CuMoO<sub>4</sub>-III, Cd on the Cu site, 1 in 4 by r²SCAN (remark: not the ground state) -> M<sub>tot</sub> per cell 3 Bohr magnetons, highest spin moment of any atom 0.689 Bohr magnetons